Computed values

Q: What does HSE06@PBE give for the (11-20) face of ordered PbS$_{0.5}$Se$_{0.5}$ (R3m) (4.2 Å film)?
A: The E$_{vac}$ − E$_{VBM}$ is 5.20 eV.

Q: What does PBEsol give for the (100) surface of PdNiGe2 (Pmn21) (5.3 Å film)?
A: The avg. NN distance r$_{NN}$ is 2.355 Å, the geometric slab thickness excluding atomic radii is 3.547 Å and the minimum nearest-neighbour distance is 2.297 Å.